| Formula | System | Method | Remark | Result |
|---|---|---|---|---|
| clean Cu(110) | reaction [C6H6N]* + MoCl5 → Cl* + [C6H6N]MoCl4* at a full inhibitor layer of aniline (bound by aniline → C6H6N* + ½ H2; 3.7 per nm²), 1.08 nm² cell | optB88-vdW//r²SCAN+rVV10 | not checked against measurements | reaction energy to the adsorbed products, relative to the separated reactants -1.20 eV |
| bare cubic TaN(100), distorted | Mo(C6H6)2 adsorbed, 1.54 nm² cell | transition-state theory on optB88-vdW//r²SCAN+rVV10 | not checked against measurements; a lower, reacted state exists; a structure isn't fully relaxed; its electronic state is in doubt; the ideal slab's distortion is peculiar to this cell | activation energy of non-dissociative desorption at 250 °C (Arrhenius) 0.93 eV; log10 of the molecular desorption rate constant in s⁻¹ at 150 °C 5.5; log10 of the molecular desorption rate constant in s⁻¹ at 250 °C 7.6; log10 of the molecular desorption rate constant in s⁻¹ at 350 °C 9.0; log10 of the molecular desorption rate constant in s⁻¹ at 450 °C 10.0 |
| hydroxylated monoclinic HfO2(-111), with 2.3 terminal OH and 2.3 bridging OH per nm² | reaction O-H* + Ru(EtCp)2 → O-Ru(EtCp)* + EtCpH (Ru(EtCp)2 = bis(ethylcyclopentadienyl)ruthenium), 1.31 nm² cell, gas at 10 Pa | transition-state theory on HSE06-D3(BJ)//r²SCAN+rVV10 | r2SCAN+rVV10 missed its lab check on sticking probabilities; an upper limit | log10 of the site-normalised net rate (s⁻¹) at 150 °C, parallel reactions not considered -15.0; log10 of the site-normalised net rate (s⁻¹) at 250 °C, parallel reactions not considered -10.8; log10 of the site-normalised net rate (s⁻¹) at 350 °C, parallel reactions not considered -8.7; log10 of the site-normalised net rate (s⁻¹) at 450 °C, parallel reactions not considered -7.5 |
| bare cubic TaN(100), distorted versus amorphous SiO2 with 4.1 OH per nm² | initial uptake of dicarbonyl(cyclopentadienyl)(ethyl)ruthenium with no inhibitor, precursor at 10 Pa | transition-state theory on rev-vdW-DF2//r²SCAN+rVV10 (no better than guessing on published processes) | this method missed its lab check on sticking probabilities; first steps on ideal surfaces, not a film's selectivity; one patch of a glass that a learned potential made; the slab has a lower form; this approach missed its lab check on selectivity; uptake on SiO2 is rough; uptake on TaN(100) may be too high | decimal log of the ratio of uptake rates on TaN(100) and on SiO<sub>2</sub> at 150 °C 6.7; decimal log of the ratio of uptake rates on TaN(100) and on SiO<sub>2</sub> at 250 °C 6.4; decimal log of the ratio of uptake rates on TaN(100) and on SiO<sub>2</sub> at 350 °C 6.2 |
| bare W(110) | reaction SiH3(NiPr2) → SiH3* + NiPr2* (SiH3(NiPr2) = (diisopropylamino)silane) at a full inhibitor layer of aniline (bound by aniline → C6H6N* + ½ H2; 2.7 per nm²), 1.48 nm² cell | r²SCAN+rVV10 | not checked against measurements; other bonds change too; the inhibitors move aside, over an unknown barrier | reaction energy to the adsorbed products, relative to the separated reactants 0.62 eV |
| amorphous Al2O3 with 7.2 OH per nm² | reaction Ru(acac)3 → Ru(acac)2* + acac* (Ru(acac)3 = tris(acetylacetonato)ruthenium), 2.22 nm² cell | r²SCAN+rVV10 | not checked against measurements; one patch of a glass that a learned potential made; the slab has a lower form | reaction energy to the adsorbed products, relative to the separated reactants -0.54 eV |
| clean Ru(0001) | reaction Al(iBu)3 → Al(iBu)2* + iBu* (Al(iBu)3 = triisobutylaluminium) at a full inhibitor layer of (dimethylamino)trimethylsilane (bound by SiMe3(NMe2) → SiC5H14N* + ½ H2; 1.9 per nm²), less one molecule per cell,, 1.57 nm² cell, gas at 10 Pa | transition-state theory on rev-vdW-DF2//r²SCAN+rVV10 | not checked against measurements; from a constrained structure, not a true saddle; with estimated vibrations | log10 k<sub>r</sub> (reverse reaction, k<sub>r</sub> in s⁻¹) at 250 °C 8.7; log10 of the reaction probability per surface collision at 250 °C 0.0 |
| hydroxylated monoclinic ZrO2(-111), with 4.5 bridging OH per nm², carrying the product of O-H* + MoCp2H2 → O-MoH2(C5H5)* + CpH | reaction MoH2(C5H5)* + H2 → MoH3* + CpH, 1.33 nm² cell | r²SCAN+rVV10 | not checked against measurements; the saddle covers only part of the step | activation barrier from the adsorbed state 0.52 eV; TS energy relative to separated reactants 0.36 eV; largest barrier from a minimum on the path itself 0.66 eV |
| bare TiN(100) | MoO2Cl2 adsorbed on a full inhibitor layer of octylphosphonic acid (bound by OctPO3H2 → PC8H18O3* + ½ H2; 5.0 per nm²), less one molecule per cell,, 1.78 nm² cell | optB88-vdW//r²SCAN+rVV10 | not checked against measurements; its electronic state is in doubt | molecular adsorption energy (negative if bound) -1.02 eV |
| a-SiO<sub>2</sub> with an OH site density of 4.1 sites/nm² | reaction O-H* + CCTBA → O-Co2(CO)6(C6H10·H)* (CCTBA = dicobalt hexacarbonyl tert-butylacetylene) at a full inhibitor layer of (dimethylamino)trimethylsilane (bound by SiMe3(NMe2) + H* → SiC3H9* + C2H7N; 2.8 per nm²), less one molecule per cell,, 1.45 nm² cell | HSE06-D3(BJ)//r²SCAN+rVV10 | not checked against measurements; one patch of a glass that a learned potential made; the slab has a lower form | reaction energy to the adsorbed products, relative to the separated reactants 1.04 eV |
| bare W<sub>2</sub>N(001) with the tetragonal β-Mo<sub>2</sub>N structure | reaction Ru(tmm)(CO)3 → Ru(tmm)(CO)2* + CO* (Ru(tmm)(CO)3 = tricarbonyl(trimethylenemethane)ruthenium), 1.46 nm² cell | r²SCAN+rVV10 | not checked against measurements; the slab has a lower form | reaction energy to the adsorbed products, relative to the separated reactants -5.57 eV |
| clean Mo(110) | AlCl3 adsorbed on a full inhibitor layer of aniline (bound by aniline → C6H6N* + ½ H2; 2.6 per nm²), less one molecule per cell,, 1.54 nm² cell, gas at 10 Pa | transition-state theory on rev-vdW-DF2//r²SCAN+rVV10 | not checked against measurements; with estimated vibrations | log10 θ<sub>mol</sub>,eq (fractional, non-reactive) at 250 °C 0.0 |
| amorphous Si3N4 with 4.3 NH2 and 4.3 NH per nm², carrying the product of N-H* + Ru(acac)2(CO)2 → N-Ru(acac)(CO)2* + Hacac | reaction Ru(acac)(CO)2* + H2 → RuH(CO)2* + Hacac, 2.33 nm² cell | ωB97M-V//r²SCAN+rVV10 | not checked against measurements; its edge-sharing tetrahedra may be unusually reactive; one patch of a glass that a learned potential made; the precursor's own reaction is doubtful; the slab has a lower form | activation barrier from the adsorbed state 1.26 eV; TS energy relative to separated reactants 0.64 eV; reaction energy to the adsorbed products, relative to the separated reactants -0.14 eV; ΔE, separated reactants → separated products 0.23 eV; energy of desorption of the volatile product 0.37 eV |
| clean Pt(111) | reaction Ru(tmm)(CO)3 → Ru(tmm)(CO)2* + CO* (Ru(tmm)(CO)3 = tricarbonyl(trimethylenemethane)ruthenium) at a full inhibitor layer of butylphosphonic acid (bound by BuPO3H2 → PC4H10O3* + ½ H2; 4.8 per nm²), 1.67 nm² cell | r²SCAN+rVV10 | not checked against measurements; from a constrained structure, not a true saddle; the inhibitors move aside, over an unknown barrier | TS energy relative to separated reactants 2.40 eV; activation barrier from the adsorbed state 2.77 eV; transition-state energy difference between the inhibited and uninhibited surfaces (inhibited − uninhibited, each at its best site) 6.10 eV |
| (2×1)-reconstructed Si(100) with each dimer capped by one NH<sub>2</sub> and one H (NH<sub>2</sub> groups all on the same side of the row) | reaction N-H* + MoO2Cl2 → N-MoO2Cl* + HCl at a full inhibitor layer of butanethiol (bound by BuSH + NH2* → C4H9S* + NH3; 3.4 per nm²), less one molecule per cell,, 1.18 nm² cell | optB88-vdW//r²SCAN+rVV10 | not checked against measurements; an unconfirmed saddle | TS energy relative to separated reactants 0.01 eV; activation barrier from the adsorbed state 1.27 eV; transition-state energy difference between the inhibited and uninhibited surfaces (inhibited − uninhibited, each at its best site) 0.71 eV |
| hydroxylated hexagonal La2O3(0001), with 10.0 OH per nm² | reaction HfCl4 → HfCl3* + Cl* at a full inhibitor layer of butanethiol (bound by BuSH + OH* → C4H9S* + H2O; 5.8 per nm²), 1.20 nm² cell | r²SCAN+rVV10 | not checked against measurements; includes a rearrangement of the surface; other bonds change too; the inhibitors move aside, over an unknown barrier; the slab has a lower form; the surface has many forms, and lower ones may exist | reaction energy to the adsorbed products, relative to the separated reactants 1.00 eV |
| AlN(0001), with NH2 on three in four of the top Al atoms and NH3 on the rest, carrying the product of N-H* + Mo(NMe2)4 → N-Mo(NMe2)3* + HNMe2 | reaction Mo(NMe2)3* + H2 → MoH(NMe2)2* + HNMe2, 1.00 nm² cell | optB88-vdW//r²SCAN+rVV10 | not checked against measurements; its electronic state is in doubt; the gaseous product is hardly bound there; the polar slab has an unscreened field; the precursor's own reaction is doubtful; the reference surface relaxed to a lower form | reaction energy to the adsorbed products, relative to the separated reactants 0.66 eV |
| bare C54-phase TiSi<sub>2</sub>(001) | reaction Si-[C3H9Si]* + Hf(NMe2)4 → Si-Hf(NMe2)3* + [C3H9Si]NMe2* (Hf(NMe2)4 = tetrakis(dimethylamido)hafnium) at a full inhibitor layer of (dimethylamino)trimethylsilane (bound by SiMe3(NMe2) → SiC3H9* + C2H6N*; 1.3 per nm²), 1.57 nm² cell, gas at 10 Pa | transition-state theory on optB88-vdW//r²SCAN+rVV10 | not checked against measurements; the slab has a lower form; with estimated vibrations | log10 of the site-normalised net rate (s⁻¹) at 150 °C, parallel reactions not considered -18.8; log10 of the site-normalised net rate (s⁻¹) at 250 °C, parallel reactions not considered -16.6; log10 of the site-normalised net rate (s⁻¹) at 350 °C, parallel reactions not considered -15.1 |
| OH-terminated wurtzite ZnO(0001) with a bridging hydroxyl density of 5.6 nm⁻² | reaction Ru(tmm)(CO)3 → RuC7H6O3* (in which the surface's O-H bond parts; Ru(tmm)(CO)3 = tricarbonyl(trimethylenemethane)ruthenium) at a full inhibitor layer of (dimethylamino)trimethylsilane (bound by SiMe3(NMe2) + H* → SiC3H9* + C2H7N; 2.8 per nm²), 1.44 nm² cell, gas at 10 Pa | transition-state theory on optB88-vdW//r²SCAN+rVV10 | not checked against measurements; the polar slab has an unscreened field; with estimated vibrations | Arrhenius activation energy at 250 °C, relative to the adsorbed state 1.84 eV; decadic logarithm of the rate coefficient in s⁻¹ for reaction out of the adsorbed state at 250 °C -4.7; log10 k<sub>r</sub> (reverse reaction, k<sub>r</sub> in s⁻¹) at 250 °C 12.3; log10(r<sub>fwd</sub> / s⁻¹) per site at 250 °C, reverse reaction neglected -14.3 |